Q: What does r²SCAN give for Ba and Sb on each other's sites in BaSbF5 (Pbcm) (charge: 0)?
A: The energy to exchange two nearby atoms is 1.41 eV.

Q: What does r²SCAN give for a pair of B_Li and Li_B antisite defects in lithium borocarbide (LiBC) (P63/mmc, no. 194) (charge: 0) (remark: ends as another defect, in which an exchanged atom lies far from the site that it was given)?
A: The energy to exchange two nearby atoms is 8.38 eV.

Q: What does r²SCAN give for a pair of Ba_Ti and Ti_Ba antisite defects in Ba4Ti11O26 (P1, no. 1) (charge: 0) (remark: ends as another defect, in which an exchanged atom lies far from the site that it was given)?
A: The energy to exchange two nearby atoms is 2.16 eV.

Q: What does r2SCAN+rVV10 give for a pair of S_Se and Se_S antisite defects in tungsten sulfoselenide (WSeS) (P-3m1, no. 164) (charge: 0)?
A: The energy to exchange two nearby atoms is -0.10 eV.

Task: estimate the r²SCAN result for the Cr–V exchange defect in CrV2S4 (C2/m, no. 12) (charge: 0).
Answer: energy to exchange two nearby atoms 0.31 eV

Q: What does r²SCAN give for a pair of B_W and W_B antisite defects in HoWB4 (Pbam, no. 55) (charge: 0)?
A: The energy to exchange two nearby atoms is 6.53 eV.

Q: What does r²SCAN give for a pair of O_P and P_O antisite defects in RuP3O9 (P-1, no. 2) (charge: 0) (remark: ends as another defect, in which an exchanged atom lies far from the site that it was given)?
A: The energy to exchange two nearby atoms is 11.12 eV.

Q: What does r²SCAN give for a pair of Ba_Nb and Nb_Ba antisite defects in Ba2Nb15O32 (R-3, no. 148) (charge: 0) (remark: ends as another defect, in which an exchanged atom lies far from the site that it was given)?
A: The energy to exchange two nearby atoms is 5.55 eV.

Q: What does r2SCAN+rVV10 give for Ga and In on each other's sites in CuAu-ordered InGaSb2 (P-4m2) (charge: 0)?
A: The energy to exchange two nearby atoms is -0.10 eV.

Q: What does r2SCAN+U give for a pair of Mn_Sr and Sr_Mn antisite defects in Ruddlesden-Popper Sr2MnO4 (charge: 0)?
A: The energy to exchange two nearby atoms is 6.84 eV.

Q: What does r2SCAN+U give for Bi and Fe on each other's sites in Bi3FeO7 (P21) (charge: 0)?
A: The energy to exchange two nearby atoms is -0.60 eV.

Task: estimate the r²SCAN result for Ag and Cd on each other's sites in AgCd2GaS4 (Pmn21) (charge: 0).
Answer: energy to exchange two nearby atoms 0.29 eV

Q: What does r²SCAN give for Ir and Sn on each other's sites in ZrIrSn (P-62c) (charge: 0)?
A: The energy to exchange two nearby atoms is 2.25 eV.

Task: estimate the r²SCAN result for a pair of Fe_Nb and Nb_Fe antisite defects in NbFeGe (Amm2, no. 38) (charge: 0).
Answer: energy to exchange two nearby atoms 1.46 eV

Task: estimate the r²SCAN result for a pair of B_Ta and Ta_B antisite defects in tantalum borate (TaBO4) (I41/amd, no. 141) (charge: 0) (remark: ends as another defect, in which an exchanged atom lies far from the site that it was given).
Answer: energy to exchange two nearby atoms 6.86 eV

Task: estimate the r²SCAN result for a pair of Al_Fe and Fe_Al antisite defects in Fe4Al3 (I4/mmm, no. 139) (charge: 0).
Answer: energy to exchange two nearby atoms 0.26 eV

Q: What does r²SCAN give for a pair of C_Si and Si_C antisite defects in 3C-silicon carbide (F-43m, no. 216) (charge: 0)?
A: The energy to exchange two nearby atoms is 5.96 eV.

Q: What does r²SCAN give for a pair of Al_Fe and Fe_Al antisite defects in Fe3Al2Ge (P63/mmc, no. 194) (charge: 0)?
A: The energy to exchange two nearby atoms is 0.96 eV.

Task: estimate the r2SCAN+rVV10 result for a pair of Ag_Cd and Cd_Ag antisite defects in Ag2CdSiTe4 (I-42m, no. 121) (charge: 0).
Answer: energy to exchange two nearby atoms 0.12 eV

Task: estimate the r²SCAN result for Mo and W on each other's sites in W3Mo (Immm) (charge: 0).
Answer: energy to exchange two nearby atoms 0.01 eV

Q: What does r2SCAN+rVV10 give for a pair of Sr_Te and Te_Sr antisite defects in B1 strontium telluride (charge: 0) (remark: ends as another defect, in which an exchanged atom lies far from the site that it was given)?
A: The energy to exchange two nearby atoms is 10.28 eV.